Simulation summary

Task: estimate the r²SCAN ΔSCF on r²SCAN+rVV10 geometries result for a C atom (bonded to 3 H and C; one of 3 alike) of intact adsorbed GaEt3 on Ir(111) slab with a p(2×2) array of O adatoms in threefold fcc positions (¼ monolayer) (adsorption density 0.98 nm⁻²) (remark: not checked against measurements; at best metastable, as a reacted form is lower).
Answer: C 1s core-level shift vs. C bonded to 3 H and C in gaseous TEGa (adsorbate-free surface work function added) -1.26 eV, initial-state part of the C 1s shift (relative to C bonded to 3 H and C in gaseous GaEt3, after adding the adsorbate-free surface's work function) 1.51 eV and final-state (screening) part of the C 1s shift (relative to C bonded to 3 H and C in gaseous GaEt3, after adding the adsorbate-free surface's work function) -2.77 eV

Task: estimate the r²SCAN ΔSCF on r²SCAN+rVV10 geometries result for a C atom (in C2H7HfNO; bonded to 3 H and N; one of 2 alike) of the adsorbed product of the step (O)2Hf(NMe2)2* + H2O → (O)2Hf(NMe2)(OH)* + HNMe2 (earlier: Hf(NMe2)4 binds at O-H and loses NMe2 as HNMe2, then the grafted group loses NMe2 as HNMe2 to another O-H) on hydroxylated monoclinic HfO2(-111), with 2.3 terminal OH and 2.3 bridging OH per nm² (coverage 0.76 per nm²) (remark: not checked against measurements; the product may have lower forms).
Answer: C 1s ΔBE (ref.: C bound to 3 H and 1 N in gaseous Hf[N(CH3)2]4) -0.47 eV, initial-state (IS) shift of the C 1s core-electron binding energy from that of C attached to 3 H and N in gaseous Hf[N(CH₃)₂]₄ 0.51 eV and part of the C 1s core-level shift arising from screening of the core hole, referenced to C bonded to 3 H and N in tetrakis(dimethylamino)hafnium vapor -0.98 eV

Q: What does HSE06 ΔSCF on r²SCAN+rVV10 geometries give for a C atom (in CO2; bonded to 2 O, and to C of the surface) of reacted CO2 (turned into C2H3O2 (with CH3 from the slab, on Si)) on CH₃-terminated α-cristobalite SiO₂(101) (4.9 Si-CH₃/nm²) (adsorption density 0.61 nm⁻²) (remark: not checked against measurements; other products may be lower; less sure, as electrons probably drifted into a level that the hole pulls down)?
A: The EB(C 1s) − EB(C 1s of C bonded to 2 O in gas-phase CO₂) is -3.60 eV.

Q: What does PBEsol ΔSCF on r²SCAN+rVV10 geometries give for a C atom (in C4H12NSi; bonded to 3 H and N; one of 2 alike) of reacted SiMe3(NMe2) (split into C4H12NSi (on Al and N) and CH3 (on Al)) on bare AlN(10-10) (coverage 1.08 per nm²) (remark: not checked against measurements; other products may be lower)?
A: The shift in carbon 1s binding energy from its value for C bonded to 3 H and one N in N,N-dimethyltrimethylsilylamine vapour is -0.06 eV.

Q: What does r²SCAN ΔSCF on r²SCAN+rVV10 geometries give for a C atom (in C5H8O2; bonded to O and 2 C) of reacted acetylacetone (enol) (inserted into a surface Ge-Si bond) on Si0.5Ge0.5(100), with OH on each dimer's Si and H on its Ge, on alternate sides of the row (coverage 0.82 per nm²) (remark: not checked against measurements; one random arrangement of the alloy; other products may be lower; less sure, as electrons probably drifted into a level that the hole pulls down)?
A: The C 1s core-electron binding energy shift (ΔCEBE) relative to C attached to O and 2 C in gas-phase 2,4-pentanedione, with bond lengths to heavy atoms of 1.31, 1.38 and 1.49 Å is -2.22 eV and the final-state (screening) part of the C 1s shift (relative to C bonded to O and 2 C in gaseous Hacac, 1.31, 1.38 and 1.49 Å from its heavy neighbours) is -1.70 eV.

Task: estimate the RPBE ΔSCF on r²SCAN+rVV10 geometries result for a C atom (in C5H5Ru; bonded to H, 2 C and Ru; one of 5 alike) of the adsorbed product of the step RuCp2 → Ru(C5H5)* + C5H5* on Ru(0001), with a quarter layer of O in hcp hollows (2×2) (coverage 0.99 per nm²) (remark: not checked against measurements; the product may have lower forms).
Answer: C 1s core-level shift (CLS) referenced to C with one H, 2 C and one Ru as neighbors in the free ruthenocene molecule, with the adsorbate-free substrate's work function added -0.47 eV

Q: What does r²SCAN ΔSCF on r²SCAN+rVV10 geometries give for a C atom (bonded to 2 H and 2 C; one of 2 alike) of intact adsorbed BuSH on CoSi₂(111) (bare, Si-Co-Si termination) (adsorption density 0.91 nm⁻²) (remark: not checked against measurements; the hole is probably overscreened in this small cell)?
A: The core-level C 1s binding-energy shift (relative to C bonded to 2 H and 2 C in gaseous BuSH, 1.52 and 1.53 Å from its heavy neighbours, after adding the adsorbate-free surface's work function) is -0.68 eV and the final-state (screening) part of the C 1s shift (relative to C bonded to 2 H and 2 C in gaseous BuSH, 1.52 and 1.53 Å from its heavy neighbours, after adding the adsorbate-free surface's work function) is -1.55 eV.

Task: estimate the r²SCAN ΔSCF on r²SCAN+rVV10 geometries result for a C atom (bonded to 3 H and Al; one of 2 alike) of intact adsorbed AlMe2(OiPr) on OH- and H-passivated Si(100)-2×1 (one of each per dimer, OH lining one side of the row and H the other) (adsorption density 0.85 nm⁻²) (remark: not checked against measurements).
Answer: C 1s BE shift from the gas-phase DMAI value for C with bonds to 3 H and Al -2.38 eV, initial-state part of the C 1s shift (relative to C bonded to 3 H and Al in gaseous AlMe2(OiPr)) -0.78 eV and final-state (screening) part of the C 1s shift (relative to C bonded to 3 H and Al in gaseous AlMe2(OiPr)) -1.60 eV